compound; symmetry; system; method; result
Th-Ni compound Th₂Ni₇; R3̄m; -; DFT-r2SCAN; bulk modulus B 158 GPa
Tl2HgSnI4; C2/m; -; DFT-HSE06; "calculated minimum direct band gap 1.93 eV; calculated band gap with SOC 1.61 eV; calculated minimum direct band gap with spin-orbit coupling 1.72 eV"
SrY12Co6; Im-3; -; DFT-r2SCAN; "Drude plasma energy ħΩ_p 1.43 eV; Fermi-surface rms average of v_F 1.93 ×10⁵ m/s; electrical resistivity times electron MFP 50.0 ×10⁻¹⁶ Ω m²; transport spin polarization P_t -2 %"
scandium gold selenide Sc₂AuSe; R3̄m; -; DFT-r2SCAN; DOS at E_F 0.48 per eV per atom
lanthanum aluminum silicide LaAl₃Si₂; P6/mmm; -; DFT-r2SCAN; "reflectance dip wavelength 550 nm; reflectance at the dip 61 %"
Mg-Pt-In compound MgPt₂In₄; R3̄m; -; DFT-r2SCAN; V/N 23 Å^3/atom
magnesium iron neptunium oxide MgFeNpO₆; P3̄1c; 57Fe Mössbauer spectrum; DFT-r2SCAN; "δ_IS (Fe, rel. to α-Fe) 0.55 mm/s; quadrupole splitting ΔE_Q of Fe -0.01 mm/s; electric field gradient V_zz at Fe -0.057 ×10²¹ V/m²; iron electric field gradient (EFG) asymmetry parameter 0.85; integrated spin magnetisation in the sphere centred on the iron site 3.93 Bohr magnetons"
Y-Zn-In-Al compound Y₄Zn₂InAl; R3̄m; -; DFT-r2SCAN; DOS at E_F 0.56 per eV per atom
FeV₃Sb₂(PO₄)₆; P1; -; DFT-HSE06; calculated VBM–CBM gap 2.4 eV
lanthanum gallium germanide LaGaGe; P3m1; -; DFT-r2SCAN; absorptive part ε_2 of the interband dielectric function averaged from 800 to 2500 nm 34
magnesium iridium boride MgIr₂B₂; I4/mmm; -; DFT-r2SCAN; V/N 12 Å^3/atom
Na₃In(PO₄)₂; C2/m; -; DFT-r2SCAN; "elastic constant C11 163 GPa; elastic constant C12 37.0 GPa; elastic constant C13 46.6 GPa; elastic constant C22 180 GPa; elastic constant C23 45.9 GPa; elastic constant C33 136 GPa"
SrRuTeO₆; P312; -; DFT-r2SCAN; separation of the two highest valence bands in the VBM spin channel 0.66 eV
Cs5PtBi2; R-3m; -; r2SCAN+rVV10; "Pt 5d partial density of states at the Fermi level per eV per Pt atom 1.00; Bi 6s partial density of states at the Fermi level per eV per Bi atom 0.004; Bi 6p partial density of states at the Fermi level per eV per Bi atom 1.09"
Ca-Ag-In compound Ca₂Ag₄In₅; Immm; -; DFT-r2SCAN; "Ca 3d partial density of states at the Fermi level per eV per Ca atom 0.36; Ag 4d partial density of states at the Fermi level per eV per Ag atom 0.046; In 5s partial density of states at the Fermi level per eV per In atom 0.055; In 5p partial density of states at the Fermi level per eV per In atom 0.41"
lanthanum rhodium carbide LaRhC₂; P4₁; -; DFT-r2SCAN; "Drude plasma energy ħΩ_p 0.41 eV; Fermi-surface rms average of v_F 1.41 ×10⁵ m/s; electrical resistivity times electron MFP 455 ×10⁻¹⁶ Ω m²; smallest intraband plasma frequency 0.27 eV; plasma frequency along the direction where it is highest 0.46 eV; ρλ product along the best axis 372 ×10⁻¹⁶ Ω m²"
Ba-Mg compound BaMg₁₂; I4/mmm; -; DFT-r2SCAN; bulk modulus B 34 GPa
rubidium lithium dysprosium oxide RbLiDy₂O₄; Cmcm; -; DFT-r2SCAN; "Li–O nearest-neighbor distance 1.92 Å; Dy–O nearest-neighbor distance 2.24 Å; Rb–O nearest-neighbor distance 2.91 Å"
Rh-V-In compound Rh₂VIn; P4/mmm; -; DFT-r2SCAN; "In 5p orbital occupancy per atom 2.2; band center ε_5p − E_F of occupied In states -4.11 eV"
magnesium hafnium tin carbide MgHf₄SnC₂; P6̄m2; -; DFT-r2SCAN; bulk modulus B 123 GPa
Y-Pt-Zn compound YPtZn₃; Cmcm; -; DFT-r2SCAN; "width of the hyperbolic region 0.00 eV; absorptive part ε_2 of the interband dielectric function averaged from 800 to 2500 nm 38"
Sc-Ag-Ga compound Sc₂AgGa₂; P4/mbm; -; DFT-r2SCAN; "reflectance at a wavelength of 450 nm 46 %; reflectance at a wavelength of 550 nm 50 %; reflectance at a wavelength of 633 nm 48 %; reflectance at a wavelength of 650 nm 49 %"
PdAlCr4S8; I-4m2; -; DFT-r2SCAN; "electron effective mass for density of states calculations 5.7 m_e; effective conduction band density of states (300 K) 3.4e+20 per cm³; energy offset of the next same-spin conduction band 0.66 eV; hole mass 2.3 m_e; valence band DOS mass 4.0 m_e; valence band effective density of states N_v at room temperature 2e+20 per cm³"
calcium arsenide Ca₃As₄; Fdd2; -; r2SCAN+rVV10; "energy above the hull (EAH) 3 meV/atom; E_coh 3.82 eV per atom; mass per unit volume 4.08 g/cm^3"
Mg-Pt-Al compound Mg₁₇PtAl₁₁; Cm; -; DFT-r2SCAN; "Pt–Al nearest-neighbor distance 2.53 Å; Al–Al nearest-neighbor distance 2.65 Å; Mg–Pt nearest-neighbor distance 2.78 Å; Mg–Al nearest-neighbor distance 2.86 Å; Mg–Mg nearest-neighbor distance 2.96 Å"
Ra3TiTa2O9; P-1; -; r2SCAN+U; E_form -3.3 eV per atom
Ca-Fe-Pt compound Ca₂FePt₂; Immm; -; DFT-r2SCAN; "Fe 3d orbital occupancy per atom 6.6; band center ε_3d − E_F of occupied Fe states -3.09 eV; Pt 5d orbital occupancy per atom 9.3; band center ε_5d − E_F of occupied Pt states -3.41 eV"
LaNiRhGaSb; P4/nmm; 121Sb Mössbauer spectrum; DFT-r2SCAN; "antimony isomer shift referenced to InSb 2.26 mm/s; Mössbauer quadrupole coupling of antimony -2.05 mm/s; electric field gradient V_zz at Sb 4.67 ×10²¹ V/m²; antimony electric field gradient (EFG) asymmetry parameter 0.00"
Ba2CuSi3; Fddd; -; DFT-r2SCAN; V/N 25 Å^3/atom
Mn-Fe-Ga compound Mn₂Fe₃Ga₃; Pmmm; -; DFT-r2SCAN; "ε_2^inter(0.5 eV) 62; ε_2^inter(0.75 eV) 47; ε_2^inter(1 eV) 33; ε_2^inter(1.25 eV) 25; ε_2^inter(1.5 eV) 22; ε_2^inter(2 eV) 19"
yttrium magnesium nitride Y₃MgN; Cmmm; -; DFT-r2SCAN; "CIE 1976 lightness 75; CIELAB red-green coordinate a* -3; b* coordinate in CIELAB colour space 1; CIELAB chroma C* 4"
Cr-Rh-Ir compound Cr₄Rh₃Ir₂; C2/m; -; DFT-r2SCAN; "average Bader charge of Cr 0.89 e; average Bader charge of Rh -0.54 e; average Bader charge of Ir -0.96 e"